Calculations on an O atom (bonded to 4 In; 2.44 Å from the defect) at interstitial H (charge -1; as H on metal; nearest metals In at 2.1 Å, In at 2.2 Å, In at 2.4 Å, In at 2.5 Å and In at 3.2 Å) in In<sub>2</sub>O<sub>3</sub> with an amorphous structure with r²SCAN (remark: not checked against measurements; a learned potential made the glass; usually not the lowest form at this charge; includes a lasting rearrangement of the glass; without the cell's charged background, about 0.2 eV higher per unit of positive charge; with the core hole its sign may differ) yield an initial-state O 1s core-level binding energy shift relative to the O average in the defect-free film of -0.43 eV and an initial-state O 1s core-level shift (CLS) from the same atom's binding energy in the pristine structure of -0.26 eV.
Calculations on an O atom (neighbours Ga at 1.87 Å (which has 5 O), Zn at 1.88 Å (4 O), Zn at 1.90 Å (5 O); 3.7 Å from the defect) at an O vacancy holding one H (charge +1; as H on metal; the missing O was bonded to 1 In and 3 Zn; nearest metals Zn at 1.9 Å, Zn at 2.3 Å, Zn at 2.5 Å, In at 2.8 Å and Zn at 3.8 Å) in amorphous In-Ga-Zn oxide (In:Ga:Zn = 2:1:2) with r²SCAN (remark: not checked against measurements; a learned potential made the glass; without the cell's charged background, about 0.2 eV higher per unit of positive charge; with the core hole its sign may differ) yield an initial-state O 1s core-level binding energy shift relative to the O average in the defect-free film of -0.60 eV and an initial-state O 1s core-level shift (CLS) from the same atom's binding energy in the pristine structure of -0.61 eV.
With r²SCAN, we obtain for an O atom (neighbours In at 2.10 Å (which has 5 O), In at 2.11 Å (5 O), In at 2.14 Å (5 O); 2.44 Å from the defect) at an O vacancy holding two H (charge 0; as two H on metals; the missing O was bonded to 4 In; nearest metals In at 2.1 Å, In at 2.3 Å, In at 2.4 Å, In at 2.8 Å and Zn at 3.7 Å) in amorphous In-Zn mixed oxide with a molar In-to-Zn ratio of 2:1 (remark: not checked against measurements; a learned potential made the glass; with the core hole its sign may differ) an initial-state O 1s core-level binding energy shift relative to the O average in the defect-free film of -0.24 eV and an initial-state O 1s core-level shift (CLS) from the same atom's binding energy in the pristine structure of -0.41 eV.
With r²SCAN, we obtain for an O atom (bonded to 1 In and 2 Ga; 3.98 Å from the defect) at interstitial H (charge -1; as H on metal; nearest metals Zn at 1.7 Å, In at 1.8 Å, Ga at 2.8 Å, Ga at 2.9 Å and Ga at 3.4 Å) in a-InGaZnO (In:Ga:Zn = 1:4:1) (remark: not checked against measurements; a learned potential made the glass; usually not the lowest form at this charge; without the cell's charged background, about 0.2 eV higher per unit of positive charge; with the core hole its sign may differ) an initial-state O 1s core-level binding energy shift relative to the O average in the defect-free film of 0.19 eV and an initial-state O 1s core-level shift (CLS) from the same atom's binding energy in the pristine structure of -0.27 eV.
With r²SCAN, we obtain for an O atom (bonded to 2 In and 2 Zn; 3.52 Å from the defect) at an O vacancy holding two H (charge +2; as one H on metal and a hydroxyl; the missing O was bonded to 4 In; nearest metals In at 2.1 Å, In at 2.3 Å, In at 2.3 Å, In at 2.6 Å and Ga at 3.5 Å) in amorphous In-Ga-Zn oxide (In:Ga:Zn = 3:1:2) (remark: not checked against measurements; a learned potential made the glass; without the cell's charged background, about 0.2 eV higher per unit of positive charge; with the core hole its sign may differ) an initial-state O 1s core-level binding energy shift relative to the O average in the defect-free film of -0.28 eV and an initial-state O 1s core-level shift (CLS) from the same atom's binding energy in the pristine structure of 0.20 eV.
With r²SCAN, we obtain for an O atom (of a hydroxyl; neighbours Zn at 1.97 Å (which has 5 O), Zn at 2.05 Å (5 O), Zn at 2.09 Å (5 O); H at 0.969 Å; 0.97 Å from the defect) at interstitial H (charge +1; as a hydroxyl; nearest metals Zn at 2.4 Å, Zn at 2.5 Å, Zn at 2.5 Å, Zn at 2.6 Å and Zn at 2.6 Å) in amorphous In-Zn mixed oxide with a molar In-to-Zn ratio of 1:5 (remark: not checked against measurements; a learned potential made the glass; includes a lasting rearrangement of the glass; without the cell's charged background, about 0.2 eV higher per unit of positive charge; with the core hole its sign may differ) an initial-state O 1s core-level binding energy shift relative to the O average in the defect-free film of 0.49 eV and an initial-state O 1s core-level shift (CLS) from the same atom's binding energy in the pristine structure of 1.02 eV.
Calculations on an O atom (bonded to 2 In and 1 Zn; 3.47 Å from the defect) at interstitial H (charge -1; as a hydroxyl; nearest metals Ga at 2.3 Å, In at 2.3 Å, In at 2.6 Å, In at 2.9 Å and Ga at 2.9 Å) in a-InGaZnO (In:Ga:Zn = 3:2:1) with r²SCAN (remark: not checked against measurements; a learned potential made the glass; it may ionize in a larger cell; metals trap two of the electrons, and in HSE06 such forms are almost never as stable as charge +1; without the cell's charged background, about 0.2 eV higher per unit of positive charge; with the core hole its sign may differ) yield an initial-state O 1s core-level binding energy shift relative to the O average in the defect-free film of -0.27 eV and an initial-state O 1s core-level shift (CLS) from the same atom's binding energy in the pristine structure of -0.01 eV.
With r²SCAN, we obtain for an O atom (bonded to 1 Ga and 3 Zn; 3.46 Å from the defect) at interstitial H (charge -1; as a hydroxyl; nearest metals Ga at 2.4 Å, Zn at 2.4 Å, Zn at 2.5 Å, Zn at 2.6 Å and Zn at 2.7 Å) in amorphous Ga-Zn oxide (Ga:Zn = 1:2) (remark: not checked against measurements; a learned potential made the glass; metals trap two of the electrons, and in HSE06 such forms are almost never as stable as charge +1; without the cell's charged background, about 0.2 eV higher per unit of positive charge; with the core hole its sign may differ) an initial-state O 1s core-level binding energy shift relative to the O average in the defect-free film of 0.90 eV and an initial-state O 1s core-level shift (CLS) from the same atom's binding energy in the pristine structure of 0.60 eV.
Calculations on an O atom (bonded to 3 In and 1 Ga; 2.82 Å from the defect) at an O vacancy with one H 3.2 Å away (charge -1; as H on metal; the missing O was bonded to 2 In, 1 Ga and 1 Zn; the metals nearest to the vacant site are Ga at 1.5 Å, In at 1.9 Å, In at 2.1 Å, Ga at 3.7 Å and In at 3.8 Å) in a-InGaZnO (In:Ga:Zn = 4:1:1) with r²SCAN (remark: not checked against measurements; a learned potential made the glass; it may ionize in a larger cell; metals trap two of the electrons, and in HSE06 such forms are almost never as stable as charge +1; includes a lasting rearrangement of the glass; without the cell's charged background, about 0.2 eV higher per unit of positive charge; with the core hole its sign may differ) yield an initial-state O 1s core-level binding energy shift relative to the O average in the defect-free film of 0.23 eV and an initial-state O 1s core-level shift (CLS) from the same atom's binding energy in the pristine structure of -0.31 eV.
Calculations on an O atom (neighbours In at 2.11 Å (which has 5 O), In at 2.16 Å (5 O), In at 2.18 Å (6 O), In at 2.49 Å (6 O); 3.35 Å from the defect) at an O vacancy with one H 2.8 Å away (charge -1; as H on metal; the missing O was bonded to 2 In and 1 Zn; the metals nearest to the vacant site are In at 1.8 Å, Zn at 1.9 Å, In at 2.5 Å, Zn at 2.7 Å and In at 3.6 Å) in amorphous In-Zn oxide (In:Zn = 5:1) with r²SCAN (remark: not checked against measurements; a learned potential made the glass; it may ionize in a larger cell; metals trap two of the electrons, and in HSE06 such forms are almost never as stable as charge +1; without the cell's charged background, about 0.2 eV higher per unit of positive charge; with the core hole its sign may differ) yield an initial-state O 1s core-level binding energy shift relative to the O average in the defect-free film of -0.08 eV and an initial-state O 1s core-level shift (CLS) from the same atom's binding energy in the pristine structure of 0.43 eV.
Calculations on an O atom (bonded to 1 Ga and 2 Zn; 3.19 Å from the defect) at interstitial H (charge +1; as a hydroxyl; nearest metals Ga at 2.3 Å, Ga at 2.4 Å, Ga at 2.7 Å, Ga at 2.9 Å and Ga at 3.0 Å) in amorphous Ga-Zn mixed oxide with a molar Ga-to-Zn ratio of 5:1 with r²SCAN (remark: not checked against measurements; a learned potential made the glass; without the cell's charged background, about 0.2 eV higher per unit of positive charge; with the core hole its sign may differ) yield an initial-state O 1s core-level binding energy shift relative to the O average in the defect-free film of -0.27 eV and an initial-state O 1s core-level shift (CLS) from the same atom's binding energy in the pristine structure of 0.31 eV.
Calculations on an O atom (bonded to 2 In and 2 Ga; 2.51 Å from the defect) at an O vacancy holding one H (charge +1; as H on metal; the missing O was bonded to 2 In and 2 Ga; nearest metals In at 1.9 Å, Ga at 2.0 Å, In at 2.1 Å, Ga at 2.9 Å and Ga at 3.6 Å) in amorphous In-Ga mixed oxide with a molar In-to-Ga ratio of 2:1 with r²SCAN (remark: not checked against measurements; a learned potential made the glass; includes a lasting rearrangement of the glass; without the cell's charged background, about 0.2 eV higher per unit of positive charge; with the core hole its sign may differ) yield an initial-state O 1s core-level binding energy shift relative to the O average in the defect-free film of 0.70 eV and an initial-state O 1s core-level shift (CLS) from the same atom's binding energy in the pristine structure of 0.31 eV.